MACE-MPA-0 (machine-learned potential) run on Co4TaTi5(110) (P4/mmm), film 8.3 angstroms in thickness finished: surface formation energy = 1.9 J/m²